DFT (r2SCAN) gives a zinc-on-silver substitution (Zn_Ag) in Ag₂PRbS₂Se₂ (C2) (1 in 8) a substitutional energy of 0.49 eV.
hybrid DFT (HSE06) gives Hf substituting for Ti (next to 6 Al, 2 Cu and 4 Ti) in Ti6CuAl5 (Cmmm) (1 in 18) (remark: doubtful: it includes the strain energy of another functional's geometry) a substitutional energy of 0.27 eV.
rev-vdW-DF2 gives a phosphorus-on-selenium substitution (P_Se) (site 2 of 3) in Pt₅Se₆Te₄ (P1̄) (1 in 12) (remark: doubtful: it includes the strain energy of another functional's geometry) a substitutional energy of 0.27 eV.
SevenNet-l3i5 (machine-learned potential) predicts that an antimony-on-silicon substitution (Sb_Si) in BaIr₄Si₄ (I4/m) (1 in 12) has a substitutional energy of 1.65 eV.
PET-MAD-S 1.6 (machine-learned potential) gives an indium-on-zinc substitution (In_Zn) in HgSe₂Zn (I4̄2d) (1 in 8) a substitutional energy of 0.25 eV.
DFT-PBEsol predicts that a phosphorus-on-silicon substitution (P_Si) (site 1 of 3) in C₅GeSi₅Sn (P3) (1 in 15) has a substitutional energy of 1.52 eV.
hybrid DFT (HSE06) gives a bismuth-on-zinc substitution (Bi_Zn) in BeP₄Si₂Zn (I4̄) (1 in 5) (remark: doubtful: it includes the strain energy of another functional's geometry) a substitutional energy of 4.17 eV.
DFT-PBEsol predicts that Zr substituting for Nb in TaNbN (P-3m1) (1 in 8) has a substitutional energy of -0.56 eV.
DFT (r2SCAN) gives a zirconium-on-hafnium substitution (Zr_Hf) (14-fold site) in AlHf₃Ru₄ (R3̄m) (1 in 12) a substitutional energy of 0.24 eV.
PET-MAD-S 1.6 (machine-learned potential) predicts that Ge substituting for C (site 3 of 3) in Ti8C4O3 (C2/m) (1 in 8) has a substitutional energy of 3.96 eV.
r2SCAN+D3(BJ) gives Bi substituting for S in Cu2ZnSnS4 (I-4) (1 in 16) a substitutional energy of 2.65 eV.
r2SCAN+D3(BJ) predicts that Sn substituting for Al (8-fold site) in Y3ScAl4 (P4/mmm) (1 in 16) (remark: doubtful: it includes the strain energy of another functional's geometry) has a substitutional energy of -0.30 eV.
hybrid DFT (HSE06) predicts that Cl substituting for Se in a sheet of PtSSe (1 in 12) (remark: doubtful: a missing or small moment may come from starting with too little spin, or none) has a substitutional energy of 1.21 eV.
DFT-PBEsol gives a scandium-on-indium substitution (Sc_In) in InPd₅Se (P4/mmm) (1 in 4) a substitutional energy of -1.56 eV.
DFT-PBEsol gives a tantalum-on-zirconium substitution (Ta_Zr) (15-fold site) in Ge₃Zr₅ (P6₃/mcm) (1 in 20) a substitutional energy of 1.30 eV.
hybrid DFT (HSE06) predicts that a gallium-on-aluminum substitution (Ga_Al) (site 1 of 3) in Al₄In₃MgSr₂ (P4̄m2) (1 in 16) has a substitutional energy of -0.16 eV.